## AlB$_{3}$As$_{4}$ in #215
revTPSS results
energy of mixing from AlAs and BAs in the F-43m structure: 213.0 meV/atom

## Al$_{3}$BAs$_{4}$ in #215
PBE results
remark: doubtful: it includes the strain energy of another functional's geometry
energy of mixing from AlAs and BAs in the F-43m structure: 132.4 meV/atom